DFT results

1. Cu1 La1 Pd1 [P6̄m2, no. 187]: r2SCAN volume-normalised absorption cross-section of a small spherical particle in water over 400–700 nm 17 μm²/μm³, volume-normalised absorption cross-section of a small spherical particle in water over 700–1350 nm 7.1 μm²/μm³
2. C3 Cr2 Hf2 [C2/m, no. 12]: r2SCAN elastic constant C44 145 GPa, elastic constant C55 125 GPa, elastic constant C66 184 GPa, elastic constant C15 5.7 GPa, elastic constant C25 -42.5 GPa, elastic constant C35 11.2 GPa
3. K2ReOBr5 [I4mm]: r2SCAN+rVV10 conduction-band effective mass parallel to the ab plane 3.4 m_0, m_e*[001] 1.9 m_0
4. C₁₅H₁₄N₂OS [P1̄, no. 2]: r2SCAN+rVV10 mean atomic volume 10 Å³ per atom
5. Ni6 Pt1 [C2/m, no. 12]: r2SCAN elastic constant C11 286 GPa, elastic constant C12 172 GPa, elastic constant C13 159 GPa, elastic constant C22 363 GPa, elastic constant C23 122 GPa, elastic constant C33 369 GPa
6. Co1 Nb2 P1 [P2₁/m, no. 11]: r2SCAN average atomic basin volume of niobium from Bader analysis 14.0 Å3, average atomic basin volume of cobalt from Bader analysis 13.6 Å3, average atomic basin volume of phosphorus from Bader analysis 16.3 Å3
7. PdRh3Te8 [C2/m]: r2SCAN+rVV10 elastic constant C44 27.8 GPa, elastic constant C55 24.9 GPa, elastic constant C66 23.4 GPa, elastic constant C15 -1.3 GPa, elastic constant C25 8.3 GPa, elastic constant C35 -12.4 GPa
8. F2 H6 N2 Pb1 [C2/m, no. 12]: r2SCAN+rVV10 electron band mass 0.71 m_0
9. S1 Se2 Y4 [R3̄m, no. 166]: r2SCAN+rVV10 magnetization 0.080 T, P(E_F) -32 %
10. double perovskite Ca₃OsO₆: r2SCAN magnetization M 0.0 μ_B/atom
11. Ca1 Si2 Zn2 [I4/mmm, no. 139]: r2SCAN N_3d(E_F) of Ca in states/(eV·Ca atom) 0.14, N_3d(E_F) of Zn in states/(eV·Zn atom) 0.008, N_3p(E_F) of Si in states/(eV·Si atom) 0.16
12. FrCuBr3 [I4/mmm]: r2SCAN+rVV10 shifted to the HSE06 gap index of refraction at 589 nm for light polarized perpendicular to the c-axis 0.83, real part of the refractive index for E ∥ c at 589 nm 1.91
13. Au1 Ni1 Sr4 [C2/c, no. 15]: r2SCAN V_zz at the Ni nucleus -2.42 ×10²¹ V/m², EFG asymmetry parameter η at the Ni site 0.99, magnitude of the Ni quadrupole coupling constant 9.47 MHz, Ni NQR frequency ν_NQR (highest line) 5.46 MHz
14. Rb3KVCl6 [R-3c]: r2SCAN+U+rVV10 theoretical smallest direct gap 3.49 eV
15. O12 Os1 Tl2 U3 [Cm, no. 8]: r2SCAN magnetization M 0.0 μ_B/atom
16. Al9 Ga1 Mg2 [P4/mmm, no. 123]: r2SCAN number of electrons in occupied 4s states per Ga atom 1.2, band center ε_4s − E_F of occupied Ga states -5.65 eV, number of electrons in occupied 4p states per Ga atom 2.1, band center ε_4p − E_F of occupied Ga states -4.52 eV, number of electrons in occupied 3p states per Al atom 2.2, band center ε_3p − E_F of occupied Al states -4.05 eV
17. TiPd9In2 [P4/mmm]: r2SCAN ω_p 3.50 eV, r.m.s. Fermi speed 3.59 ×10⁵ m/s, resistivity–mean free path product (ρλ) 16.9 ×10⁻¹⁶ Ω m², plasma frequency along the direction where it is lowest 2.48 eV, max. plasma freq. 3.91 eV, ρλ along the most favorable axis 14.4 ×10⁻¹⁶ Ω m²
18. Fe5 Ge1 [Cmmm, no. 65]: r2SCAN magnetization M 2.2 μ_B/atom
19. As1 Ni2 Se2 [P6₃/mmc, no. 194]: r2SCAN+rVV10 volume-normalised absorption cross-section of a small spherical particle in water over 400–700 nm 15 μm²/μm³, volume-normalised absorption cross-section of a small spherical particle in water over 700–1350 nm 5.0 μm²/μm³
20. Cl6 Hf1 V1 [P3̄1c, no. 163]: r2SCAN+U+rVV10 VB1–VB2 splitting in the spin channel of the VBM 0.00 eV
21. Hf6 Rh1 Ru5 [Immm, no. 71]: r2SCAN interband ε_2 at 3 eV 15, interband ε_2 at 5 eV 13
22. BaAg2Pa2S7 [I4/mmm]: r2SCAN+rVV10 mean atomic volume 24 Å³ per atom
23. Fe1 Pt2 Rh5 [I4/mmm, no. 139]: r2SCAN mean atomic volume 14 Å³ per atom
24. Ti2V2O7 [C2/m]: r2SCAN+U maximum spin moment within an atomic sphere 1.53 μB
25. Cs1 Mn2 O4 [Pmmn, no. 59]: r2SCAN+U shifted to the HSE06 gap refractive index n (λ → ∞) 2.07, optical dielectric constant 4.27, 589 nm refractive index 2.16, long-wavelength Δn 0.265, optical birefringence at 589 nm 0.312, direct optical absorption onset E_onset at 1 μm⁻¹ 2.73 eV
26. Cl5 Cs1 Eu2 [I4/mcm, no. 140]: r2SCAN + spin-orbit coupling spin part of the magnetisation 0.71 T
27. AgPdGaO4 [Imma]: r2SCAN number of electrons in occupied 4d states per Ag atom 9.7, VBM-referenced center of mass of the occupied Ag 4d partial DOS -1.92 eV, number of electrons in occupied 4d states per Pd atom 8.0, VBM-referenced center of mass of the occupied Pd 4d partial DOS -4.09 eV, number of electrons in occupied 4s states per Ga atom 0.5, VBM-referenced center of mass of the occupied Ga 4s partial DOS -6.38 eV
28. Au8 Cr1 Zn2 [C2/m, no. 12]: r2SCAN magnetic moment at the Cr site 3.77 μB
29. Fe1 Na2 O4 Rh1 [P2/m, no. 10]: r2SCAN+U electron effective mass along b 0.80 m_0, m_e* along a 5.7 m_0
30. Ca1 In2 Mg1 [Fm3̄m, no. 225]: HSE06 theoretical bandgap energy 0.0 eV
31. Ga3 Y3 Zn8 [Immm, no. 71]: r2SCAN maximum ρλ over the transport axes 26.8 ×10⁻¹⁶ Ω m²
32. Ag1 Ge4 Ir3 Sr2 [P4̄m2, no. 115]: r2SCAN reflectivity for light of wavelength 450 nm 46 %, reflectivity for light of wavelength 550 nm 55 %, reflectivity for light of wavelength 633 nm 63 %, reflectivity for light of wavelength 650 nm 65 %